Q: What does PBE0-D3(BJ)//ωB97X-D3(BJ) give for the gas-phase dissociation InMe(OEt) → InMe + OEt (remark: not checked against measurements; a structure keeps a stray imaginary mode)?
A: The BDE(0 K) is 1.74 eV.

Task: estimate the ωB97M-V//ωB97X-D3(BJ) result for the gas-phase dissociation SnCl2Br2 → SnClBr2 + Cl (remark: not checked against measurements).
Answer: BDE(0 K) 3.51 eV